First-principles data

At the HSE06 on r2SCAN geometries level, a Zn atom (neighbours O at 1.97, 1.99, 2.02 and 2.09 Å; nearest metal Ga at 2.92 Å; 3.9 Å from the defect) at an O vacancy (charge +1; the missing O was bonded to 1 In, 1 Ga and 1 Zn; nearest metals Ga at 1.6 Å, Zn at 2.4 Å, In at 3.3 Å, Zn at 3.3 Å and Zn at 3.4 Å) in low-density a-InGaZnO4 (ρ = 5.24 g/cm³) (remark: not checked against measurements; a learned potential made the glass; the isotropic part lacks core polarization; this form is never the stable one in HSE06) shows an isotropic ⁶⁷Zn hyperfine coupling constant of 15.5 MHz, a smallest-magnitude principal value of the ⁶⁷Zn hyperfine tensor of 14.9 MHz, a ⁶⁷Zn hyperfine tensor eigenvalue of second-largest magnitude of 15.4 MHz and a largest-magnitude ⁶⁷Zn A-tensor principal component of 16.0 MHz.